First-principles data

SrCa2AgN in P4/mmm, tetragonal | r2SCAN+rVV10 | size of the N NMR quadrupolar coupling CQ: 0.134 MHz | highest nuclear quadrupole resonance frequency of nitrogen: 0.100 MHz
Ti4CN3 in P2/c | r²SCAN | resistivity × MFP, worst axis: 23.5 ×10⁻¹⁶ Ω m²